First-principles data

compound	symmetry	measured	functional	result
hcp Y	P63/mmc	shear modulus = 25.8 GPa (hcp), Young's modulus = 66 GPa, Poisson's ratio = 0.265 (hcp), C11 = 77.9 GPa (hcp, single crystal, 300 K), C12 = 28.5 GPa (hexagonal, single crystal, 298 K, adiabatic)	optB86b-vdW	rigidity modulus μ of the isotropic aggregate 26.4 GPa; Young's modulus (isotropic average) 65.6 GPa; orientation-averaged Poisson's ratio 0.242; elastic modulus C11 76.5 GPa; elastic modulus C12 24.7 GPa
MgCu2	Fd-3m	shear modulus = 36 GPa (Voigt average from measured stiffnesses), C11 = 125 GPa, C12 = 71.7 GPa	LAK	rigidity modulus μ of the isotropic aggregate 37.7 GPa; Young's modulus (isotropic average) 99.3 GPa; orientation-averaged Poisson's ratio 0.315; elastic modulus C11 128 GPa; elastic modulus C12 70.4 GPa; elastic modulus C13 70.4 GPa
LiF	Fm-3m	shear modulus = 45.8 GPa (300 K, sqrt(C44(C11-C12)/2) from single-crystal constants), Young's modulus = 91 GPa, Poisson's ratio = 0.215 (298 K, adiabatic, Hill average of single-crystal elastic constants, ultrasonic), C11 = 113.55 GPa (NaCl structure, single crystal, 298 K, adiabatic, ultrasonic), C12 = 47.67 GPa (NaCl type, single crystal, 298 K, adiabatic)	SCAN	rigidity modulus μ of the isotropic aggregate 58.9 GPa; Young's modulus (isotropic average) 142 GPa; orientation-averaged Poisson's ratio 0.203; elastic modulus C11 143 GPa; elastic modulus C12 47.8 GPa; elastic modulus C13 47.8 GPa
cubic magnesium stannide	-	shear modulus = 34.2 GPa (Voigt average from measured stiffnesses), C11 = 82.4 GPa, C12 = 20.8 GPa (300 K)	MS2	rigidity modulus μ of the isotropic aggregate 30.8 GPa; Young's modulus (isotropic average) 75.2 GPa; orientation-averaged Poisson's ratio 0.221; elastic modulus C11 79.0 GPa; elastic modulus C12 27.9 GPa; elastic modulus C13 27.9 GPa